1. platinum boride (Pt$_{2}$B) (P6$_{3}$/mmc, #194), (10$\bar{1}$0) surface plane, terminated by Pt$_{2}$B over Pt$_{2}$B: r2SCAN γ$_{surf}$ 1.21 J/m²
2. disodium dichromate(011) slab (P$\bar{1}$, #2), terminated by O over O and 2 O, from the bulk band edges: r2SCAN E$_{vac}$ − E$_{VBM}$ 7.97 eV
3. C$_{24}$H$_{28}$B$_{2}$CaN$_{16}$O$_{2}$(10$\bar{1}$) slab (P$\bar{1}$, #2), terminated by H over H and HN, from the bulk band edges: HSE06 E$_{vac}$ − E$_{VBM}$ 6.39 eV
4. In$_{2}$GeS$_{4}$ (Pnma, #62), self-trapped hole (STH): r2SCAN (remark: no self-trapped carrier was found) self-trapping energy 0.00 eV
5. nickel scandium bromide (NiSc$_{7}$Br$_{12}$) (R$\bar{3}$, #148): r²SCAN+rVV10 Ni–Sc nearest-neighbor distance 2.43 Å, Sc–Br nearest-neighbor distance 2.71 Å
6. lanthanum magnesium nickel oxide (La$_{2}$MgNiO$_{6}$) (R$\bar{3}$, #148), lanthanum-site calcium (Ca$_\text{La}$): r²SCAN with HSE06 band edges full width at half maximum of the emission band at 300 K for electron capture at charge 0 0.46 eV
7. calcium hafnium sulfide (Pnma, #62), hafnium-site aluminum (Al$_\text{Hf}$), under the most favorable growth conditions for the defect: r²SCAN with HSE06 band edges (remark: further charges may be stable) defect formation energy E^f for a mid-gap Fermi level 0.71 eV
8. B1 barium sulphide, barium-site yttrium (Y$_\text{Ba}$), under the most favorable growth conditions for the defect: r²SCAN+rVV10 with HSE06 band edges formation energy (charge +1, Fermi level at VBM) -2.56 eV, formation energy (charge 0, Fermi level at VBM) 0.52 eV